With DFT-LDA, we obtain for neutral F at an interstitial site (F_i) in cubic spinel zinc indate (28-atom cell) (remark: doubtful) a total magnetization of the cell of 0.356 μB and a largest atomic spin magnetic moment of 0.068 μB.
Calculations on a N substitutional on O (NO) (next to 2 Ge and 1 Hf) in orthorhombic HfGe2SiO8 [Cmmm, #65] (12.5% N) with GGA-PBEsol yield a total magnetization of the cell of 1 μB.
With r2SCAN+rVV10, we obtain for an O substitutional on F (OF) in fluorite calcium fluoride (1 in 32) a total magnetization of the cell of 1 μB and a largest atomic spin magnetic moment of 0.839 μB.
Calculations on a Se substitutional on S (SeS) in monoclinic potassium dithioferrate [C2/c, #15] (1 in 16) with GGA-PBEsol (remark: doubtful) yield a total magnetization of the cell of 0.000 μB.
With HSE, we obtain for Au substituting for Mg in HgMgSe2 [P3m1] (1 in 9) (remark: doubtful) a total magnetization of the cell of 1 μB.
With DFT-LDA, we obtain for a neutral W-on-S antisite defect (WS) (site 2 of 6) in monoclinic W2MoS6 [Cm, #8] (36-atom cell) a total magnetization of the cell of 2 μB and a largest atomic spin magnetic moment of 1.178 μB.
Calculations on a Ge substitutional on B (GeB) in orthorhombic lithium orthothioborate [Pnma, #62] (1 in 4) with DFT-LDA yield a total magnetization of the cell of 1 μB and a largest atomic spin magnetic moment of 0.156 μB.
Calculations on the neutral Ga vacancy (VGa) in zinc gallate spinel (28-atom cell) with WC yield a total magnetization of the cell of 3 μB and a largest atomic spin magnetic moment of 0.434 μB.
Calculations on a neutral Ge vacancy (site 2 of 7) in SnGe7Si4 [P3m1] (36-atom cell) with GGA-PBEsol (remark: doubtful) yield a total magnetization of the cell of 0.292 μB and a largest atomic spin magnetic moment of 0.020 μB.
With r2SCAN+rVV10, we obtain for the neutral Se vacancy (VSe) (site 3 of 3) in trigonal ordered W0.25Mo0.75Se0.75Te1.25 [P3m1, #156] (36-atom cell) (remark: doubtful) a total magnetization of the cell of 0.121 μB and a largest atomic spin magnetic moment of 0.036 μB.
With RPBE, we obtain for the neutral Y vacancy (VY) (site 1 of 2) in monoclinic ordered YSc0.5Al0.5N2 [P2/m, #10] (32-atom cell) (remark: doubtful: the moment doesn't fit the electron count, so bands are partly filled on this k-mesh) a total magnetization of the cell of 0.666 μB and a largest atomic spin magnetic moment of 0.123 μB.
With WC, we obtain for a Cu substitutional on Zn (CuZn) in trigonal ordered Cd0.5Zn0.5S0.5Se0.5 [P3m1, #156] (1 in 9) (remark: doubtful) a total magnetization of the cell of 0.474 μB and a largest atomic spin magnetic moment of 0.089 μB.
With AM05, we obtain for a Nb substitutional on Zr (NbZr) in cubic perovskite calcium zirconium oxide (25% Nb) (remark: doubtful) a total magnetization of the cell of 0.125 μB and a largest atomic spin magnetic moment of 0.030 μB.
Calculations on a Cu substitutional on Ni (CuNi) in hexagonal cesium nickel trichloride [P63/mmc, #194] (25% Cu) with GGA-PBE yield a total magnetization of the cell of 7 μB and a largest atomic spin magnetic moment of 1.465 μB.
With WC, we obtain for In substituting for Sn in a sheet of SnZnS2 (11.1% In) a total magnetization of the cell of 0.992 μB and a largest atomic spin magnetic moment of 0.130 μB.
Calculations on a neutral Ga vacancy in InAl2GaO6 [R3] (40-atom cell) with r2SCAN+D4 yield a total magnetization of the cell of 3 μB and a largest atomic spin magnetic moment of 0.582 μB.
With GGA-PBEsol, we obtain for a Cd substitutional on In (CdIn) in orthorhombic ordered Sc0.75In0.25N [Pmmm, #47] (1 in 4) (remark: doubtful) a total magnetization of the cell of 0.223 μB and a largest atomic spin magnetic moment of 0.037 μB.
Calculations on a Pt substitutional on Au (PtAu) in P-gold monobromide (1 in 16) with PBE+D3(BJ) (remark: doubtful) yield a total magnetization of the cell of 0.326 μB and a largest atomic spin magnetic moment of 0.116 μB.
With GGA-PBEsol, we obtain for an Ag substitutional on Ca (AgCa) in rhombohedral ordered Sr0.5Ca0.5F2 [R-3m, #166] (under -1.5% of biaxial strain in the (0001) plane ({111} on the underlying cubic axes), 1 in 4) a total magnetization of the cell of 1 μB and a largest atomic spin magnetic moment of 0.538 μB.
With PBE+D4, we obtain for the neutral F vacancy (VF) in tetragonal lithium fluoride [I4/mmm, #139] (under +0.5% of biaxial strain in the (001) plane, 32-atom cell) a total magnetization of the cell of 0.938 μB and a largest atomic spin magnetic moment of 0.207 μB.
With r²SCAN, we obtain for neutral H at an interstitial site (H_i) in tetragonal lithium metaborate (32-atom cell) a total magnetization of the cell of 1 μB and a largest atomic spin magnetic moment of 0.376 μB.
Calculations on a Zn substitutional on Ga (ZnGa) in beta-gallium(II) selenide [P63/mmc, #194] (1 in 16) with PBE+D3(BJ) (remark: doubtful: the moment doesn't fit the electron count, so bands are partly filled on this k-mesh) yield a total magnetization of the cell of 0.539 μB and a largest atomic spin magnetic moment of 0.037 μB.
Calculations on a Ba substitutional on Cs (BaCs) in tetragonal CsPb2Br5 (1 in 4) with DFT-LDA (remark: doubtful: the moment doesn't fit the electron count, so bands are partly filled on this k-mesh) yield a total magnetization of the cell of 0.513 μB and a largest atomic spin magnetic moment of 0.073 μB.
With GGA-PBEsol, we obtain for the neutral Ti vacancy (VTi) in trigonal titania [P3121, #152] (27-atom cell) a total magnetization of the cell of 2 μB and a largest atomic spin magnetic moment of 0.379 μB.
With WC, we obtain for an O substitutional on F (OF) in cubic cesium hexafluoroplatinate(IV) [Fm-3m, #225] (16.7% O) a total magnetization of the cell of 1 μB and a largest atomic spin magnetic moment of 0.518 μB.
With revTPSS, we obtain for a Se substitutional on Cl (SeCl) in tetragonal yttrium oxychloride [P4/nmm, #129] (under -1.5% of biaxial strain in the (001) plane, 1 in 8) a total magnetization of the cell of 1 μB and a largest atomic spin magnetic moment of 0.426 μB.
Calculations on a F substitutional on O (FO) (site 8 of 10) in monoclinic ordered Ta1.5Nb0.5O5 [Pm, #6] (10% F) with vdW-DF-cx (remark: doubtful) yield a total magnetization of the cell of 0.428 μB and a largest atomic spin magnetic moment of 0.320 μB.
With SCAN, we obtain for the neutral Sc vacancy (VSc) in rhombohedral ordered Sc0.5Ga0.5N [R-3m, #166] (28-atom cell) (remark: doubtful: the moment doesn't fit the electron count, so bands are partly filled on this k-mesh) a total magnetization of the cell of 2.479 μB and a largest atomic spin magnetic moment of 0.228 μB.
With GGA-PBE, we obtain for the neutral S vacancy (VS) (next to 1 Sn and 2 Zr) in orthorhombic ZrSnS4 [Imma, #74] (24-atom cell) a total magnetization of the cell of 0.000 μB and a largest atomic spin magnetic moment of 0.000 μB.
Calculations on a Nb substitutional on Hf (NbHf) (site 1 of 2) in orthorhombic ordered Hf0.75Zr0.25O2 [Amm2, #38] (1 in 6) with GGA-PBEsol yield a total magnetization of the cell of 0.999 μB.
Calculations on a Bi substitutional on Se (BiSe) (site 1 of 3) in monoclinic ordered W0.75Mo0.25S1.25Se0.75 [Cm, #8] (1 in 6) with PBE+D3(BJ) (remark: doubtful: the moment doesn't fit the electron count, so bands are partly filled on this k-mesh) yield a total magnetization of the cell of 0.721 μB and a largest atomic spin magnetic moment of 0.087 μB.
Calculations on the neutral Mo vacancy (VMo) (next to 3 S and 3 Te) in trigonal ordered MoS0.5Te1.5 [P3m1, #156] (24-atom cell) with rev-vdW-DF2 (remark: doubtful) yield a total magnetization of the cell of 0.374 μB and a largest atomic spin magnetic moment of 0.064 μB.